First-principles data

[GGA-PBEsol] InGaSSe (Pmn21), (100) surface, 3.9 Å film: VBM depth below vacuum = 5.57 eV
[DFT-LDA] (010) ordered Hg0.4Zn0.6Te surface (#8), 6.6 Å thin film: VBM depth below vacuum = 5.28 eV